First-principles data

Q: What does DFT-r2SCAN give for a Zn dopant on a Ta site (ZnTa) in KTaO<sub>3</sub> (KTO) [Pm-3m] (1-in-8 replacement)?
A: The lattice constant a is 3.999 Å, the average distance from the dopant site to its 6 nearest neighbors is 2.064 Å and the relative change in volume per atom is 0.671 %.

Q: What does DFT-PBEsol give for N substituting for O in UOTe [P4/nmm] (1 in 8)?
A: The lattice constant a is 3.930 Å, the c lattice constant is 7.400 Å, the average distance from the dopant site to its 4 nearest neighbors is 2.264 Å and the relative change in volume per atom is -0.367 %.

Task: estimate the r2SCAN+D3(BJ) result for In<sub>2</sub>Ga<sub>2</sub>SSe<sub>3</sub> [P1].
Answer: lattice constant a 3.819 Å, b lattice parameter 6.667 Å and c lattice constant 16.92 Å

Task: estimate the DFT-r2SCAN result for Sr2ZnGa4Ge3 [P-4m2].
Answer: lattice constant a 4.615 Å and c lattice constant 10.07 Å

Q: What does r2SCAN+rVV10 give for a Bi dopant on a Te site (BiTe) (site 4 of 4) in Ge<sub>8</sub>SSe<sub>3</sub>Te<sub>4</sub> [Pm] (1-in-8 replacement)?
A: The lattice constant a is 8.406 Å, the b lattice parameter is 4.026 Å, the c lattice constant is 11.77 Å, the average distance from the dopant site to its 6 nearest neighbors is 2.974 Å and the relative change in volume per atom is -0.381 %.

Task: estimate the DFT-r2SCAN result for an As dopant on a Se site (AsSe) (site 3 of 3) in Cd<sub>5</sub>ZnS<sub>3</sub>Se<sub>3</sub> [R3] (1-in-12 replacement).
Answer: lattice constant a 7.222 Å, c lattice constant 20.67 Å, average distance from the dopant site to its 4 nearest neighbors 2.575 Å and relative change in volume per atom -0.069 %

Q: What does DFT-r2SCAN give for a Mn dopant on a Ni site (MnNi) (5-fold site) in HfTi<sub>2</sub>Ni<sub>2</sub>Si<sub>3</sub> [Pm] (1-in-8 replacement)?
A: The lattice constant a is 4.676 Å, the b lattice parameter is 3.779 Å, the c lattice constant is 6.551 Å, the average distance from the dopant site to its 5 nearest neighbors is 2.358 Å and the relative change in volume per atom is -0.768 %.

Q: What does DFT-r2SCAN give for a Si dopant on an As site (SiAs) in B<sub>4</sub>PAsSb<sub>2</sub> [Pmm2] (1-in-8 replacement)?
A: The lattice constant a is 3.497 Å, the b lattice parameter is 3.494 Å, the c lattice constant is 9.961 Å, the average distance from the dopant site to its 4 nearest neighbors is 2.067 Å and the relative change in volume per atom is -0.247 %.

Q: What does DFT-r2SCAN give for a Mg dopant on an In site (MgIn) (site 1 of 4) in In<sub>2</sub>Ga<sub>2</sub>PAs<sub>3</sub> [P1] (1-in-8 replacement)?
A: The lattice constant a is 4.074 Å, the b lattice parameter is 7.200 Å, the c lattice constant is 13.68 Å, the average distance from the dopant site to its 4 nearest neighbors is 2.561 Å and the relative change in volume per atom is -0.564 %.

Task: estimate the DFT-r2SCAN result for an Al dopant on a Sn site (AlSn) in D019 Ti<sub>3</sub>Sn [P6<sub>3</sub>/mmc] (1-in-6 replacement).
Answer: lattice constant a 5.867 Å, c lattice constant 4.733 Å, average distance from the dopant site to its 12 nearest neighbors 2.874 Å and relative change in volume per atom -1.087 %

Task: estimate the DFT-r2SCAN result for Ba<sub>2</sub>Cu<sub>2</sub>SSe<sub>2</sub> [C2/m].
Answer: lattice constant a 12.31 Å, b lattice parameter 4.184 Å and c lattice constant 7.777 Å

Q: What does DFT-r2SCAN give for an As dopant on a Cu site (AsCu) in La<sub>2</sub>Cu<sub>2</sub>O<sub>5</sub> [Pbam] (1-in-8 replacement)?
A: The lattice constant a is 5.467 Å, the b lattice parameter is 10.55 Å, the c lattice constant is 3.901 Å and the relative change in volume per atom is 1.166 %.

Task: estimate the DFT-PBEsol result for Fe substituting for Co in Heusler TiCo2Al [Fm-3m] (1 in 16).
Answer: lattice constant a 5.758 Å, average distance from the dopant site to its 8 nearest neighbors 2.486 Å and relative change in volume per atom -0.179 %

Q: What does r2SCAN+rVV10 give for a Sn dopant on a Mn site (SnMn) in Ge<sub>2</sub>MnTe<sub>4</sub> [R-3m] (1-in-4 replacement)?
A: The lattice constant a is 4.029 Å, the c lattice constant is 41.44 Å, the average distance from the dopant site to its 6 nearest neighbors is 2.931 Å and the relative change in volume per atom is 2.037 %.

Task: estimate the DFT-r2SCAN result for Ti<sub>3</sub>V<sub>2</sub>CN<sub>4</sub> [I4mm].
Answer: lattice constant a 2.951 Å and c lattice constant 21.18 Å

Task: estimate the DFT-r2SCAN result for Sr3Pt8Zn [Cm].
Answer: lattice constant a 9.468 Å, b lattice parameter 5.466 Å and c lattice constant 9.437 Å

Task: estimate the DFT-r2SCAN result for a Mo dopant on a Hf site (MoHf) (site 4 of 4) in Hf<sub>4</sub>Ti<sub>3</sub>CN<sub>6</sub> [R3m] (doped with 8.33% molybdenum).
Answer: lattice constant a 3.140 Å, c lattice constant 53.18 Å, average distance from the dopant site to its 6 nearest neighbors 2.253 Å and relative change in volume per atom -0.644 %

Q: What does DFT-PBEsol give for Sr<sub>3</sub>Au<sub>2</sub>Al<sub>7</sub> [R-3m]?
A: The lattice constant a is 5.748 Å, the c lattice constant is 26.78 Å, the density is 5.499 g cm⁻³, the average nearest-neighbour interatomic distance is 2.841 Å and the minimum interatomic distance is 2.644 Å.

Task: estimate the DFT-r2SCAN result for a Nb dopant on a Ti site (NbTi) in Ti<sub>2</sub>W [P-3m1] (1-in-36 replacement).
Answer: lattice constant a 4.491 Å, c lattice constant 2.803 Å, average distance from the dopant site to its 14 nearest neighbors 2.957 Å and relative change in volume per atom 0.160 %

Q: What does DFT-r2SCAN give for As substituting for Se in CuAl2Se4 [I-42m] (1 in 20)?
A: The lattice constant a is 5.271 Å, the c lattice constant is 11.73 Å, the average distance from the dopant site to its 3 nearest neighbors is 2.446 Å and the relative change in volume per atom is -0.395 %.

Q: What does DFT-r2SCAN give for a Sn dopant on a Ru site (SnRu) in BiRuF<sub>6</sub> [R-3] (1-in-4 replacement)?
A: The lattice constant a is 5.292 Å, the c lattice constant is 15.17 Å, the average distance from the dopant site to its 6 nearest neighbors is 1.971 Å and the relative change in volume per atom is 1.468 %.

Task: estimate the DFT-r2SCAN result for PtCu [Pmc2<sub>1</sub>].
Answer: lattice constant a 3.781 Å, b lattice parameter 8.039 Å and c lattice constant 5.340 Å

Task: estimate the DFT-r2SCAN result for a Zn dopant on an Al site (ZnAl) (next to 6 Al, 4 Co and 4 Cu) in CoNi<sub>2</sub>Cu<sub>2</sub>Al<sub>5</sub> [P4mm] (1-in-20 replacement).
Answer: lattice constant a 2.876 Å, c lattice constant 14.66 Å, average distance from the dopant site to its 14 nearest neighbors 2.674 Å and relative change in volume per atom -0.104 %

Q: What does DFT-r2SCAN give for a Mg dopant on an In site (MgIn) in Pd<sub>3</sub>In [Pmmn] (1-in-8 replacement)?
A: The lattice constant a is 4.601 Å, the b lattice parameter is 5.802 Å, the c lattice constant is 4.767 Å, the average distance from the dopant site to its 12 nearest neighbors is 2.812 Å and the relative change in volume per atom is -0.518 %.

Q: What does DFT-PBEsol give for Ga substituting for Fe in Cu3FeSe4 [P-43m] (1 in 4)?
A: The lattice constant a is 5.430 Å, the average distance from the dopant site to its 4 nearest neighbors is 2.521 Å and the relative change in volume per atom is -0.487 %.

Task: estimate the DFT-r2SCAN result for a Pb dopant on a Sn site (PbSn) in BaIn<sub>2</sub>Ir<sub>4</sub>Sn<sub>4</sub> [I-42m] (1-in-12 replacement).
Answer: lattice constant a 7.133 Å, c lattice constant 9.654 Å, average distance from the dopant site to its 4 nearest neighbors 2.755 Å and relative change in volume per atom 0.400 %

Q: What does DFT-r2SCAN give for Y<sub>6</sub>As<sub>5</sub>Bi [C2/m]?
A: The lattice constant a is 7.244 Å, the b lattice parameter is 12.54 Å and the c lattice constant is 7.234 Å.

Q: What does DFT-r2SCAN give for a Cl dopant on an O site (ClO) in Ti<sub>6</sub>O [C2/m] (1-in-4 replacement)?
A: The lattice constant a is 5.138 Å, the b lattice parameter is 8.905 Å, the c lattice constant is 4.807 Å, the average distance from the dopant site to its 6 nearest neighbors is 2.270 Å and the relative change in volume per atom is 3.163 %.

Q: What does DFT-r2SCAN give for MnFe<sub>5</sub>PtCo [Amm2]?
A: The lattice constant a is 2.885 Å, the b lattice parameter is 8.328 Å, the c lattice constant is 8.285 Å, the density is 9.813 g cm⁻³, the average nearest-neighbour interatomic distance is 2.474 Å and the average distance from Co to its 8 nearest neighbors is 2.455 Å.

Task: estimate the DFT-r2SCAN result for V<sub>2</sub>NiCu [P4/mmm].
Answer: lattice constant a 2.504 Å, c lattice constant 7.613 Å, density 7.799 g cm⁻³, average nearest-neighbour interatomic distance 2.504 Å and minimum interatomic distance 2.504 Å

Q: What does DFT-r2SCAN give for a Sn dopant on a Si site (SnSi) (site 3 of 7) in Ge<sub>5</sub>Si<sub>7</sub> [Pm] (1-in-14 replacement)?
A: The lattice constant a is 5.576 Å, the b lattice parameter is 3.947 Å, the c lattice constant is 11.83 Å, the average distance from the dopant site to its 4 nearest neighbors is 2.567 Å and the relative change in volume per atom is 2.495 %.

Q: What does DFT-PBEsol give for a Ni dopant on a Co site (NiCo) in IrRhCoCu [P3m1] (1-in-9 replacement)?
A: The lattice constant a is 2.644 Å, the c lattice constant is 8.367 Å, the average distance from the dopant site to its 12 nearest neighbors is 2.599 Å and the relative change in volume per atom is 0.046 %.